Calculated properties

Calculations on the (100) surface of antipolar orthorhombic (Pbca) HfO2 (long axis a, bare, lowest termination found) with r2SCAN+rVV10 (remark: not checked against measurements) yield a surface energy of 2.24 J/m².